## cubic GeTe (Fm-3m)
DFT-HSE06 results
calculated least direct gap: 0.42 eV
calculated band gap with spin-orbit coupling: 0.28 eV
calculated least direct gap with spin-orbit coupling: 0.28 eV
experiment: GeTe (R3m): optical gap = 0.8 eV (crystalline, approximate absorption edge, probably Burstein-shifted above the true gap)